{"formula": "MoAg", "sg": "No. 65", "case": "-3% uniaxial strain along [100]", "xc": "DFT (PBE)", "DOS within ~0.2 eV of EF [states/eV per atom]": 0.665, "mean magnitude of the group velocity on the Fermi surface [10⁵ m/s]": 5.642}
{"formula": "CrFe4", "sg": "No. 12", "case": "+1.2% uniaxial strain along [001]", "xc": "DFT (PBEsol)", "remark": "doubtful", "DOS within ~0.2 eV of EF [states/eV per atom]": 0.854, "spin polarization near EF [%]": 28.16, "max. atomic spin moment ms [μ_B]": 2.251, "E_strained − E_unstrained [meV per atom]": 1.594, "uniaxial stress (tension positive) [GPa]": 4.033}
{"formula": "NaSn2As2", "sg": "No. 166", "xc": "r2SCAN meta-GGA", "DOS within ~0.2 eV of EF [states/eV per atom]": 0.290}
{"formula": "ordered Hf0.5Zr0.5N", "sg": "No. 187", "case": "+2.4% uniaxial strain along [0001]", "xc": "vdW-DF-C09", "DOS within ~0.2 eV of EF [states/eV per atom]": 0.312, "E_strained − E_unstrained [meV per atom]": 10.96, "uniaxial stress (tension positive) [GPa]": 11.60}